Relaxed structures from a DFT study of the reaction O-H* + O-Ti(OH)3* → (O)2Ti(OH)2* + H2O (condensation; following O-H* + TiCl4 → O-TiCl3* + HCl and then O-TiCl3* + H2O → O-TiCl2(OH)* + HCl and then O-TiCl2(OH)* + H2O → O-TiCl(OH)2* + HCl and then O-TiCl(OH)2* + H2O → O-Ti(OH)3* + HCl; the grafted Ti is bonded to two O of the surface) on hydroxylated anatase TiO2(001), with 4.7 terminal OH per nm²

They can include metastable forms and reference structures, such as a clean host or a free molecule. Learned potentials proposed many of the starting structures, and made any amorphous part.

A slab (Cl2H12O79Ti37), relaxed in r2SCAN+rVV10 with the first 63 atoms held:
130
Lattice="11.3252 0 0 0 11.3252 0 0 0 27.5" pbc="T T F"
H 8.209 0.358 6
H 1.219 0.565 6.51
H 5.074 3.08 6.616
O 7.602 0.597 6.709
H 11.316 2.146 6.725
O 0.296 0.587 6.818
O 3.492 0.589 6.821
H 3.692 1.567 6.768
H 7.426 2.144 6.76
O 11.254 3.138 6.788
O 4.137 3.077 6.883
O 7.269 3.125 6.881
O 0.017 5.879 7.621
O 3.733 5.895 7.627
O 7.56 5.909 7.598
O 11.28 9.149 7.622
O 3.805 9.166 7.598
O 7.571 9.197 7.658
Ti 11.31 4.165 8.206
Ti 3.755 10.856 8.22
Ti 7.536 10.867 8.233
Ti 3.772 4.221 8.28
Ti 7.527 4.213 8.252
Ti 11.322 10.812 8.269
Ti -0.001 7.499 8.414
Ti 3.772 7.538 8.405
Ti 7.549 7.511 8.417
O 5.666 11.151 8.643
O 1.909 3.917 8.657
O 9.411 4.004 8.693
O 9.453 11.131 8.65
O 5.644 4.198 8.778
O 5.663 7.532 8.775
O 9.434 7.519 8.785
O 1.884 7.566 8.78
O 1.871 10.9 8.752
O 3.765 3.738 10.233
O 7.541 3.722 10.218
O 11.323 3.737 10.187
O 7.551 11.246 10.197
O 11.315 11.25 10.237
O 3.781 11.277 10.204
O 3.774 7.502 10.328
O 7.546 7.479 10.333
O 11.324 7.494 10.337
Ti 1.874 3.714 10.639
Ti 9.431 3.734 10.633
Ti 5.655 11.305 10.639
Ti 9.438 11.298 10.65
Ti 5.659 3.75 10.664
Ti 1.887 7.501 10.727
Ti 5.658 7.518 10.728
Ti 9.437 7.509 10.728
Ti 1.89 11.271 10.658
O 1.876 1.839 11.058
O 5.665 1.846 11.059
O 9.434 1.844 11.06
O 1.883 5.615 11.093
O 5.657 5.631 11.125
O 9.435 5.617 11.103
O 1.894 9.389 11.119
O 5.66 9.404 11.093
O 9.427 9.398 11.096
O 5.656 11.294 12.62
O 9.442 11.291 12.639
O 1.874 3.723 12.67
O 5.659 3.724 12.693
O 9.436 3.727 12.68
O 1.914 7.501 12.682
O 5.656 7.523 12.694
O 9.404 7.512 12.677
O 1.876 11.285 12.655
Ti 1.891 9.41 13.039
Ti 5.658 9.417 13.032
Ti 9.423 9.417 13.027
Ti 5.658 1.835 13.112
Ti 1.888 1.853 13.104
Ti 9.426 1.863 13.105
Ti 1.908 5.599 13.102
Ti 5.659 5.591 13.107
Ti 9.406 5.603 13.103
O 11.32 9.344 13.423
O 3.772 9.435 13.435
O 7.544 9.436 13.429
O 3.76 1.829 13.535
O 7.557 1.823 13.538
O 11.319 1.794 13.525
O 3.782 5.612 13.542
O 7.533 5.617 13.537
O 11.321 5.625 13.519
O 5.657 1.552 15.023
O 1.899 5.882 15.05
O 9.416 5.916 15.039
O 1.878 9.387 14.99
O 5.658 9.445 14.987
O 9.438 9.394 14.979
O 1.855 1.705 15.071
O 9.461 1.711 15.078
O 5.659 5.833 15.092
Ti 11.319 9.333 15.326
Ti 11.321 6.001 15.441
Ti 3.772 9.434 15.355
Ti 7.546 9.433 15.353
Ti 3.77 1.431 15.533
Ti 7.544 1.426 15.535
Ti 11.321 1.417 15.491
Ti 3.784 6.092 15.52
Ti 7.536 6.097 15.522
O 11.319 11.07 16.02
O 11.32 7.699 16.111
O 3.774 7.765 16.119
O 7.54 7.778 16.128
O 3.72 11.05 16.151
O 7.597 11.049 16.154
O 11.281 4.643 16.618
O 3.823 2.476 16.929
O 7.475 2.468 16.938
H 3.862 3.469 17.023
H 7.416 3.463 16.992
O 3.746 5.034 17.004
O 7.61 5.028 16.976
O 0.014 2.205 17.276
H 8.354 5.044 17.632
H 3.11 5.221 17.723
H 0.006 1.508 17.953
Ti 11.2 3.95 18.304
O 9.575 4.686 18.718
Cl 1.505 5.242 19.186
H 9.211 4.404 19.567
Cl 11.14 2.473 20.087

A slab (Cl2H12O79Ti37), relaxed in r2SCAN+rVV10 with the first 63 atoms held:
130
Lattice="11.3252 0 0 0 11.3252 0 0 0 27.5" pbc="T T F"
H 8.209 0.358 6
H 1.219 0.565 6.51
H 5.074 3.08 6.616
O 7.602 0.597 6.709
H 11.316 2.146 6.725
O 0.296 0.587 6.818
O 3.492 0.589 6.821
H 3.692 1.567 6.768
H 7.426 2.144 6.76
O 11.254 3.138 6.788
O 4.137 3.077 6.883
O 7.269 3.125 6.881
O 0.017 5.879 7.621
O 3.733 5.895 7.627
O 7.56 5.909 7.598
O 11.28 9.149 7.622
O 3.805 9.166 7.598
O 7.571 9.197 7.658
Ti 11.31 4.165 8.206
Ti 3.755 10.856 8.22
Ti 7.536 10.867 8.233
Ti 3.772 4.221 8.28
Ti 7.527 4.213 8.252
Ti 11.322 10.812 8.269
Ti -0.001 7.499 8.414
Ti 3.772 7.538 8.405
Ti 7.549 7.511 8.417
O 5.666 11.151 8.643
O 1.909 3.917 8.657
O 9.411 4.004 8.693
O 9.453 11.131 8.65
O 5.644 4.198 8.778
O 5.663 7.532 8.775
O 9.434 7.519 8.785
O 1.884 7.566 8.78
O 1.871 10.9 8.752
O 3.765 3.738 10.233
O 7.541 3.722 10.218
O 11.323 3.737 10.187
O 7.551 11.246 10.197
O 11.315 11.25 10.237
O 3.781 11.277 10.204
O 3.774 7.502 10.328
O 7.546 7.479 10.333
O 11.324 7.494 10.337
Ti 1.874 3.714 10.639
Ti 9.431 3.734 10.633
Ti 5.655 11.305 10.639
Ti 9.438 11.298 10.65
Ti 5.659 3.75 10.664
Ti 1.887 7.501 10.727
Ti 5.658 7.518 10.728
Ti 9.437 7.509 10.728
Ti 1.89 11.271 10.658
O 1.876 1.839 11.058
O 5.665 1.846 11.059
O 9.434 1.844 11.06
O 1.883 5.615 11.093
O 5.657 5.631 11.125
O 9.435 5.617 11.103
O 1.894 9.389 11.119
O 5.66 9.404 11.093
O 9.427 9.398 11.096
O 5.654 11.297 12.625
O 9.429 11.294 12.633
O 1.886 3.722 12.668
O 5.667 3.726 12.692
O 9.425 3.729 12.678
O 1.923 7.498 12.685
O 5.648 7.523 12.692
O 9.416 7.505 12.687
O 1.883 11.291 12.656
Ti 1.895 9.413 13.032
Ti 5.653 9.419 13.025
Ti 9.421 9.422 13.018
Ti 5.65 1.845 13.104
Ti 1.872 1.856 13.116
Ti 9.433 1.867 13.101
Ti 1.923 5.6 13.101
Ti 5.663 5.6 13.11
Ti 9.42 5.605 13.125
O 3.775 9.44 13.43
O 7.536 9.406 13.414
O 11.321 9.352 13.375
O 3.763 1.824 13.548
O 7.545 1.803 13.523
O 11.309 1.804 13.517
O 0.013 5.621 13.542
O 3.791 5.624 13.535
O 7.54 5.644 13.552
O 1.883 9.382 14.98
O 5.66 9.435 14.986
O 9.425 9.446 14.957
O 5.671 1.619 15.052
O 1.851 1.722 15.082
O 9.425 1.705 15.078
O 1.923 5.804 15.058
O 5.657 5.798 15.094
O 9.431 5.774 15.074
Ti 11.315 9.306 15.265
Ti 3.769 9.434 15.346
Ti 7.546 9.402 15.328
Ti 3.758 1.448 15.539
Ti 7.531 1.404 15.501
Ti 11.305 1.461 15.52
Ti 0.04 5.819 15.472
Ti 3.803 6.073 15.532
Ti 7.558 6.053 15.536
O 11.249 7.642 15.877
O 0.009 11.09 15.923
O 11.297 4.045 16.136
O 3.774 7.754 16.099
O 7.569 7.758 16.101
O 3.733 11.057 16.134
O 7.582 11.059 16.113
O 3.809 2.486 16.939
O 7.508 2.48 16.989
H 7.318 4.072 16.998
O 7.536 5.046 17.02
H 3.822 3.474 17.08
O 3.737 5.055 17.058
O 11.167 1.906 17.417
H 8.213 2.42 17.651
H 3.072 5.31 17.719
Ti 11.232 3.833 17.96
H 0.102 1.239 18.062
H 8.869 4.617 18.07
Cl 0.744 6.031 18.064
O 9.574 4.09 18.519
Cl 1.309 3.151 19.606

A slab (Cl2H12O79Ti37), relaxed in r2SCAN+rVV10 with the first 63 atoms held:
130
Lattice="11.3252 0 0 0 11.3252 0 0 0 27.5" pbc="T T F"
H 8.209 0.358 6
H 1.219 0.565 6.51
H 5.074 3.08 6.616
O 7.602 0.597 6.709
H 11.316 2.146 6.725
O 0.296 0.587 6.818
O 3.492 0.589 6.821
H 3.692 1.567 6.768
H 7.426 2.144 6.76
O 11.254 3.138 6.788
O 4.137 3.077 6.883
O 7.269 3.125 6.881
O 0.017 5.879 7.621
O 3.733 5.895 7.627
O 7.56 5.909 7.598
O 11.28 9.149 7.622
O 3.805 9.166 7.598
O 7.571 9.197 7.658
Ti 11.31 4.165 8.206
Ti 3.755 10.856 8.22
Ti 7.536 10.867 8.233
Ti 3.772 4.221 8.28
Ti 7.527 4.213 8.252
Ti 11.322 10.812 8.269
Ti -0.001 7.499 8.414
Ti 3.772 7.538 8.405
Ti 7.549 7.511 8.417
O 5.666 11.151 8.643
O 1.909 3.917 8.657
O 9.411 4.004 8.693
O 9.453 11.131 8.65
O 5.644 4.198 8.778
O 5.663 7.532 8.775
O 9.434 7.519 8.785
O 1.884 7.566 8.78
O 1.871 10.9 8.752
O 3.765 3.738 10.233
O 7.541 3.722 10.218
O 11.323 3.737 10.187
O 7.551 11.246 10.197
O 11.315 11.25 10.237
O 3.781 11.277 10.204
O 3.774 7.502 10.328
O 7.546 7.479 10.333
O 11.324 7.494 10.337
Ti 1.874 3.714 10.639
Ti 9.431 3.734 10.633
Ti 5.655 11.305 10.639
Ti 9.438 11.298 10.65
Ti 5.659 3.75 10.664
Ti 1.887 7.501 10.727
Ti 5.658 7.518 10.728
Ti 9.437 7.509 10.728
Ti 1.89 11.271 10.658
O 1.876 1.839 11.058
O 5.665 1.846 11.059
O 9.434 1.844 11.06
O 1.883 5.615 11.093
O 5.657 5.631 11.125
O 9.435 5.617 11.103
O 1.894 9.389 11.119
O 5.66 9.404 11.093
O 9.427 9.398 11.096
O 5.653 11.291 12.613
O 9.444 11.293 12.642
O 1.866 3.715 12.67
O 5.667 3.717 12.695
O 9.437 3.722 12.676
O 1.914 7.505 12.677
O 5.651 7.523 12.692
O 9.41 7.51 12.677
O 1.871 11.29 12.659
Ti 1.889 9.411 13.04
Ti 5.654 9.412 13.031
Ti 9.425 9.416 13.029
Ti 5.654 1.833 13.096
Ti 1.882 1.859 13.111
Ti 9.43 1.872 13.096
Ti 1.907 5.604 13.099
Ti 5.661 5.593 13.117
Ti 9.416 5.608 13.11
O 11.32 9.328 13.425
O 3.77 9.419 13.438
O 7.543 9.4 13.426
O 3.757 1.824 13.538
O 7.562 1.799 13.521
O 0.001 5.603 13.517
O 3.779 5.586 13.529
O 11.308 1.784 13.552
O 7.541 5.599 13.551
O 5.67 1.519 15.006
O 9.44 5.932 15.031
O 1.902 5.971 15.018
O 1.875 9.433 14.992
O 9.436 9.428 14.978
O 5.657 9.494 14.984
O 1.863 1.759 15.099
O 9.428 1.799 15.121
O 5.645 5.895 15.065
Ti 7.542 9.422 15.348
Ti 11.318 9.351 15.329
Ti 0.002 6.017 15.447
Ti 3.77 9.455 15.36
Ti 3.777 1.448 15.53
Ti 7.552 1.428 15.502
Ti 11.315 1.457 15.517
Ti 3.783 6.126 15.502
Ti 7.549 6.093 15.53
O 11.308 11.108 16.012
O 11.321 7.73 16.114
O 3.779 7.809 16.13
O 7.529 7.809 16.138
O 7.601 11.088 16.123
O 3.72 11.087 16.159
O 0.073 4.656 16.602
O 3.993 2.506 16.928
O 3.685 5.038 16.939
O 7.582 5.056 16.929
O 7.247 2.51 16.961
H 3.923 3.507 16.967
H 7.541 4.066 17.035
O 0.007 2.219 17.3
H 6.349 2.458 17.329
H 2.938 5.143 17.6
H 0.176 1.536 17.969
Ti 0.265 3.985 18.304
O 1.716 5.092 18.65
Cl 9.817 4.77 19.316
H 2.104 4.962 19.525
Cl 1.015 2.492 19.919

A slab (Cl2H12O79Ti37), relaxed in r2SCAN+rVV10 with the first 63 atoms held:
130
Lattice="11.3252 0 0 0 11.3252 0 0 0 27.5" pbc="T T F"
H 8.209 0.358 6
H 1.219 0.565 6.51
H 5.074 3.08 6.616
O 7.602 0.597 6.709
H 11.316 2.146 6.725
O 0.296 0.587 6.818
O 3.492 0.589 6.821
H 3.692 1.567 6.768
H 7.426 2.144 6.76
O 11.254 3.138 6.788
O 4.137 3.077 6.883
O 7.269 3.125 6.881
O 0.017 5.879 7.621
O 3.733 5.895 7.627
O 7.56 5.909 7.598
O 11.28 9.149 7.622
O 3.805 9.166 7.598
O 7.571 9.197 7.658
Ti 11.31 4.165 8.206
Ti 3.755 10.856 8.22
Ti 7.536 10.867 8.233
Ti 3.772 4.221 8.28
Ti 7.527 4.213 8.252
Ti 11.322 10.812 8.269
Ti -0.001 7.499 8.414
Ti 3.772 7.538 8.405
Ti 7.549 7.511 8.417
O 9.453 11.131 8.65
O 5.666 11.151 8.643
O 1.91 3.917 8.657
O 9.411 4.004 8.693
O 5.644 4.198 8.778
O 5.663 7.532 8.775
O 9.434 7.519 8.785
O 1.884 7.566 8.78
O 1.871 10.9 8.752
O 3.765 3.738 10.233
O 7.541 3.722 10.218
O 11.323 3.737 10.187
O 7.551 11.246 10.197
O 11.315 11.25 10.237
O 3.781 11.277 10.204
O 3.774 7.502 10.328
O 7.546 7.479 10.333
O 11.324 7.494 10.337
Ti 1.874 3.714 10.639
Ti 9.431 3.734 10.633
Ti 5.655 11.305 10.639
Ti 9.438 11.298 10.65
Ti 5.659 3.75 10.664
Ti 1.887 7.501 10.727
Ti 5.658 7.518 10.728
Ti 9.437 7.51 10.728
Ti 1.89 11.271 10.658
O 1.876 1.839 11.058
O 5.665 1.846 11.06
O 9.434 1.844 11.06
O 1.883 5.615 11.093
O 5.657 5.632 11.125
O 9.435 5.617 11.103
O 1.894 9.389 11.119
O 5.66 9.404 11.093
O 9.427 9.398 11.096
O 5.658 11.285 12.601
O 9.425 11.302 12.64
O 1.873 3.722 12.666
O 5.663 3.726 12.698
O 9.436 3.727 12.674
O 1.9 7.502 12.693
O 5.654 7.523 12.691
O 9.414 7.51 12.687
O 1.894 11.296 12.653
Ti 1.896 9.41 13.031
Ti 5.656 9.411 13.026
Ti 9.41 9.417 13.021
Ti 5.668 1.828 13.078
Ti 1.895 1.857 13.109
Ti 9.443 1.869 13.106
Ti 1.878 5.595 13.116
Ti 5.661 5.597 13.122
Ti 9.425 5.6 13.12
O 3.776 9.433 13.432
O 7.534 9.42 13.425
O 11.317 9.408 13.379
O 3.774 1.839 13.522
O 7.56 1.825 13.518
O 11.317 1.816 13.544
O 3.765 5.633 13.543
O 11.322 5.637 13.529
O 7.54 5.632 13.558
O 5.672 1.385 14.959
O 1.88 9.42 14.976
O 5.654 9.43 14.993
O 9.428 9.408 14.963
O 1.901 1.737 15.081
O 9.415 1.768 15.122
O 1.882 5.757 15.096
O 5.639 5.85 15.08
O 9.442 5.787 15.076
Ti 3.769 9.421 15.348
Ti 11.315 9.411 15.26
Ti 7.541 9.403 15.35
Ti 3.796 1.4 15.496
Ti 7.545 1.394 15.483
Ti 0.009 1.602 15.527
Ti 11.309 5.902 15.523
Ti 3.773 6.069 15.51
Ti 7.545 6.06 15.55
O -0.001 7.677 15.89
O 11.303 11.16 15.883
O 11.304 3.749 16.016
O 3.723 7.75 16.104
O 7.562 7.776 16.136
O 7.605 11.049 16.14
O 3.716 11.04 16.157
O 4.118 2.469 16.871
O 7.119 2.514 16.868
H 4.011 3.466 16.945
O 3.802 4.993 16.994
O 7.545 5.062 16.986
H 6.173 2.489 17.112
H 7.474 4.074 17.062
O 0.206 1.826 17.505
O 11.281 5.678 17.509
H 3.153 5.036 17.717
Ti -0.001 3.745 17.811
H 0.252 1.075 18.101
H 11.26 6.429 18.107
Cl 9.497 3.57 19.04
Cl 1.823 3.906 19.148

A slab (Cl2H12O79Ti37), relaxed in r2SCAN+rVV10 with the first 63 atoms held:
130
Lattice="11.3252 0 0 0 11.3252 0 0 0 27.5" pbc="T T F"
H 8.209 0.358 6
H 1.219 0.565 6.51
H 5.074 3.081 6.616
O 7.602 0.597 6.709
H 11.316 2.146 6.725
O 0.296 0.587 6.818
O 3.492 0.589 6.821
H 3.692 1.567 6.768
H 7.426 2.144 6.76
O 11.254 3.138 6.788
O 4.137 3.077 6.883
O 7.269 3.125 6.881
O 0.017 5.879 7.621
O 3.733 5.895 7.627
O 7.56 5.909 7.598
O 11.28 9.149 7.622
O 3.805 9.166 7.598
O 7.571 9.197 7.658
Ti 11.31 4.165 8.206
Ti 3.755 10.856 8.22
Ti 7.536 10.867 8.233
Ti 3.772 4.221 8.28
Ti 7.527 4.213 8.252
Ti 11.322 10.812 8.269
Ti -0.001 7.499 8.414
Ti 3.772 7.538 8.405
Ti 7.549 7.511 8.417
O 9.453 11.131 8.65
O 5.666 11.151 8.643
O 1.91 3.917 8.657
O 9.411 4.004 8.693
O 5.645 4.198 8.778
O 5.663 7.532 8.775
O 9.435 7.519 8.785
O 1.884 7.566 8.781
O 1.871 10.9 8.752
O 3.765 3.738 10.233
O 7.541 3.722 10.218
O 11.323 3.737 10.187
O 7.551 11.246 10.197
O 11.315 11.25 10.237
O 3.781 11.277 10.204
O 3.774 7.502 10.328
O 7.546 7.479 10.333
O 11.324 7.494 10.337
Ti 1.874 3.714 10.639
Ti 9.431 3.734 10.633
Ti 5.655 11.305 10.639
Ti 9.438 11.298 10.65
Ti 5.659 3.75 10.664
Ti 1.887 7.501 10.727
Ti 5.658 7.518 10.728
Ti 9.437 7.51 10.728
Ti 1.89 11.271 10.658
O 1.877 1.839 11.058
O 5.665 1.846 11.06
O 9.434 1.844 11.06
O 1.883 5.615 11.093
O 5.657 5.632 11.125
O 9.435 5.617 11.103
O 1.894 9.389 11.119
O 5.66 9.404 11.093
O 9.427 9.398 11.096
O 1.942 3.724 12.649
O 1.897 11.288 12.645
O 5.655 11.288 12.622
O 9.424 11.293 12.628
O 5.662 3.736 12.688
O 9.365 3.728 12.658
O 1.852 7.5 12.707
O 5.657 7.53 12.697
O 9.466 7.51 12.703
Ti 5.658 9.416 13.045
Ti 1.966 1.843 13.051
Ti 5.657 1.843 13.078
Ti 9.347 1.853 13.052
Ti 1.887 5.587 13.111
Ti 5.66 5.603 13.118
Ti 9.431 5.59 13.112
Ti 1.828 9.399 13.063
Ti 9.489 9.408 13.054
O 11.32 1.875 13.402
O 7.562 9.443 13.448
O 3.794 1.812 13.488
O 7.522 1.805 13.489
O 11.32 5.521 13.504
O 3.78 5.666 13.547
O 7.537 5.675 13.548
O 3.754 9.437 13.454
O 11.321 9.476 13.464
O 5.658 1.641 15.023
O 1.905 1.745 14.992
O 9.411 1.745 14.992
O 1.847 9.433 15.041
O 5.659 9.416 15.004
O 9.468 9.441 15.029
O 1.886 5.672 15.083
O 5.659 5.746 15.12
O 9.43 5.673 15.086
Ti 11.321 1.76 15.237
Ti 3.754 9.445 15.341
Ti 7.56 9.448 15.338
Ti 3.783 1.47 15.517
Ti 7.533 1.469 15.518
Ti 11.32 5.689 15.526
Ti 3.777 6.043 15.535
Ti 7.539 6.047 15.536
Ti 11.319 9.609 15.524
O 11.322 0.054 15.886
O 11.318 7.532 15.922
O 11.32 3.541 15.974
O 3.733 7.727 16.048
O 7.588 7.731 16.047
O 3.749 11.084 16.114
O 7.568 11.083 16.115
O 3.77 2.518 16.916
O 7.547 2.52 16.915
H 0.002 3.67 16.934
H 3.767 3.498 17.098
H 7.548 3.499 17.096
O 3.73 5.096 17.116
O 7.585 5.098 17.116
O 0 5.601 17.404
O 11.309 9.341 17.471
Ti 11.32 7.336 17.832
H 3.304 5.52 17.875
H 8.019 5.518 17.873
H 11.312 10.088 18.075
Cl 1.899 7.416 19.013
Cl 9.418 7.4 19.019

A slab (Cl2H12O79Ti37), relaxed in r2SCAN+rVV10 with the first 63 atoms held:
130
Lattice="11.3252 0 0 0 11.3252 0 0 0 25" pbc="T T F"
H 8.209 0.358 6
H 1.219 0.565 6.51
H 5.074 3.081 6.616
O 7.602 0.597 6.709
H 11.316 2.146 6.725
O 0.296 0.587 6.818
O 3.492 0.589 6.821
H 3.692 1.567 6.768
H 7.426 2.144 6.76
O 11.254 3.138 6.788
O 4.137 3.077 6.883
O 7.269 3.125 6.881
O 0.017 5.879 7.621
O 3.733 5.895 7.627
O 7.56 5.909 7.598
O 11.28 9.149 7.622
O 3.805 9.166 7.598
O 7.571 9.197 7.658
Ti 11.31 4.165 8.206
Ti 3.755 10.856 8.22
Ti 7.536 10.867 8.233
Ti 3.772 4.221 8.28
Ti 7.527 4.213 8.252
Ti 11.322 10.812 8.269
Ti -0.001 7.499 8.414
Ti 3.772 7.538 8.405
Ti 7.549 7.511 8.417
O 9.453 11.131 8.65
O 5.666 11.151 8.643
O 1.91 3.917 8.657
O 9.411 4.004 8.693
O 5.645 4.198 8.778
O 5.663 7.532 8.775
O 9.435 7.519 8.785
O 1.884 7.566 8.781
O 1.871 10.9 8.752
O 3.765 3.738 10.233
O 7.541 3.722 10.218
O 11.323 3.737 10.187
O 7.551 11.246 10.197
O 11.315 11.25 10.237
O 3.781 11.277 10.204
O 3.774 7.502 10.328
O 7.546 7.479 10.333
O 11.324 7.494 10.337
Ti 1.874 3.714 10.639
Ti 9.431 3.734 10.633
Ti 5.655 11.305 10.639
Ti 9.438 11.298 10.65
Ti 5.659 3.75 10.664
Ti 1.887 7.501 10.727
Ti 5.658 7.518 10.728
Ti 9.437 7.51 10.728
Ti 1.89 11.271 10.658
O 1.877 1.839 11.058
O 5.665 1.846 11.06
O 9.434 1.844 11.06
O 1.883 5.615 11.093
O 5.657 5.632 11.125
O 9.435 5.617 11.103
O 1.894 9.389 11.119
O 5.66 9.404 11.093
O 9.427 9.398 11.096
O 1.941 3.724 12.649
O 1.896 11.288 12.645
O 5.654 11.288 12.622
O 9.423 11.293 12.628
O 5.661 3.736 12.688
O 9.365 3.728 12.658
O 1.852 7.5 12.707
O 5.656 7.529 12.697
O 9.465 7.51 12.703
Ti 5.657 9.417 13.045
Ti 1.966 1.843 13.052
Ti 5.657 1.844 13.078
Ti 9.346 1.854 13.052
Ti 1.886 5.588 13.111
Ti 5.659 5.604 13.118
Ti 9.431 5.591 13.113
Ti 1.827 9.4 13.063
Ti 9.488 9.409 13.054
O 11.32 1.875 13.402
O 7.561 9.443 13.448
O 3.793 1.812 13.488
O 7.522 1.804 13.488
O 11.319 5.521 13.504
O 3.779 5.666 13.548
O 7.536 5.674 13.548
O 3.753 9.437 13.454
O 11.32 9.475 13.464
O 5.657 1.644 15.023
O 1.904 1.747 14.992
O 9.41 1.746 14.992
O 1.847 9.435 15.041
O 5.658 9.417 15.004
O 9.467 9.443 15.029
O 1.885 5.673 15.083
O 5.658 5.748 15.121
O 9.429 5.675 15.086
Ti 11.32 1.761 15.237
Ti 3.754 9.446 15.341
Ti 7.559 9.449 15.338
Ti 3.783 1.471 15.517
Ti 7.533 1.47 15.518
Ti 11.32 5.691 15.527
Ti 3.777 6.045 15.536
Ti 7.539 6.048 15.537
Ti 11.318 9.609 15.525
O 11.32 0.055 15.886
O 11.318 7.534 15.923
O 11.319 3.542 15.974
O 3.732 7.728 16.048
O 7.588 7.732 16.048
O 3.749 11.085 16.114
O 7.567 11.085 16.115
O 3.77 2.521 16.915
O 7.547 2.521 16.915
H 11.319 3.671 16.934
H 3.766 3.5 17.098
H 7.548 3.501 17.097
O 3.729 5.098 17.117
O 7.585 5.1 17.117
O 11.321 5.602 17.404
O 11.306 9.342 17.471
Ti 11.317 7.338 17.833
H 3.303 5.524 17.876
H 8.017 5.521 17.874
H 11.304 10.089 18.075
Cl 1.897 7.417 19.013
Cl 9.416 7.402 19.021

A slab (ClH13O80Ti37), relaxed in r2SCAN+rVV10 with the first 63 atoms held:
131
Lattice="11.3252 0 0 0 11.3252 0 0 0 25" pbc="T T F"
H 8.209 0.358 6
H 1.219 0.565 6.51
H 5.074 3.081 6.616
O 7.602 0.597 6.709
H 11.316 2.146 6.725
O 0.296 0.587 6.818
O 3.492 0.589 6.821
H 3.692 1.567 6.768
H 7.426 2.144 6.76
O 11.254 3.138 6.788
O 4.137 3.077 6.883
O 7.269 3.125 6.881
O 0.017 5.879 7.621
O 3.733 5.895 7.627
O 7.56 5.909 7.598
O 11.28 9.149 7.622
O 3.805 9.166 7.598
O 7.571 9.197 7.658
Ti 11.31 4.165 8.206
Ti 3.755 10.856 8.22
Ti 7.536 10.867 8.233
Ti 3.772 4.221 8.28
Ti 7.527 4.213 8.252
Ti 11.322 10.812 8.269
Ti -0.001 7.499 8.414
Ti 3.772 7.538 8.405
Ti 7.549 7.511 8.417
O 9.453 11.131 8.65
O 5.666 11.151 8.643
O 1.91 3.917 8.657
O 9.411 4.004 8.693
O 5.645 4.198 8.778
O 5.663 7.532 8.775
O 9.435 7.519 8.785
O 1.884 7.566 8.781
O 1.871 10.9 8.752
O 3.765 3.738 10.233
O 7.541 3.722 10.218
O 11.323 3.737 10.187
O 7.551 11.246 10.197
O 11.315 11.25 10.237
O 3.781 11.277 10.204
O 3.774 7.502 10.328
O 7.546 7.479 10.333
O 11.324 7.494 10.337
Ti 1.874 3.714 10.639
Ti 9.431 3.734 10.633
Ti 5.655 11.305 10.639
Ti 9.438 11.298 10.65
Ti 5.659 3.75 10.664
Ti 1.887 7.501 10.727
Ti 5.658 7.518 10.728
Ti 9.437 7.51 10.728
Ti 1.89 11.271 10.658
O 1.877 1.839 11.058
O 5.665 1.846 11.06
O 9.434 1.844 11.06
O 1.883 5.615 11.093
O 5.657 5.632 11.125
O 9.435 5.617 11.103
O 1.894 9.389 11.119
O 5.66 9.404 11.093
O 9.427 9.398 11.096
O 1.897 11.288 12.643
O 5.659 11.29 12.624
O 9.422 11.291 12.626
O 1.934 3.726 12.65
O 5.664 3.74 12.69
O 9.364 3.729 12.657
O 1.848 7.499 12.708
O 5.648 7.532 12.693
O 9.469 7.506 12.706
Ti 5.659 9.42 13.044
Ti 1.963 1.841 13.054
Ti 5.664 1.849 13.08
Ti 9.354 1.846 13.053
Ti 1.872 5.585 13.112
Ti 5.647 5.612 13.113
Ti 9.436 5.582 13.11
Ti 1.826 9.4 13.062
Ti 9.49 9.405 13.056
O 11.321 1.876 13.405
O 3.756 9.443 13.449
O 7.563 9.431 13.447
O 3.797 1.818 13.49
O 7.525 1.805 13.488
O 11.31 5.532 13.514
O 3.771 5.672 13.537
O 7.537 5.696 13.537
O 11.32 9.476 13.462
O 1.906 1.727 14.988
O 5.664 1.655 15.029
O 9.414 1.714 14.984
O 1.851 9.437 15.03
O 5.657 9.41 15.001
O 9.469 9.445 15.031
O 9.402 5.604 15.122
O 1.893 5.651 15.096
O 5.649 5.785 15.101
Ti 11.32 1.743 15.247
Ti 7.564 9.431 15.337
Ti 3.758 9.455 15.336
Ti 7.541 1.447 15.517
Ti 3.784 1.478 15.511
Ti 7.557 6.041 15.504
Ti 3.772 6.06 15.521
Ti 0.001 9.592 15.528
Ti 11.322 5.707 15.556
O 11.323 0.039 15.899
O 11.281 7.526 15.899
O 11.319 3.501 15.995
O 3.712 7.737 16.046
O 7.584 7.726 16.052
O 3.755 11.094 16.111
O 7.556 11.069 16.119
O 3.761 2.543 16.904
O 7.599 2.478 16.933
H 7.593 3.467 17.048
H 0.035 3.644 16.952
H 3.778 3.521 17.08
O 3.838 5.133 17.133
O 7.39 5.057 17.083
O 0.052 5.591 17.4
H 6.509 5.109 17.481
O 0.132 9.324 17.467
H 3.333 5.536 17.857
Ti 0.012 7.34 17.87
H 0.236 10.066 18.068
H 9.12 6.715 18.748
O 9.776 7.421 18.743
Cl 1.876 7.355 19.16
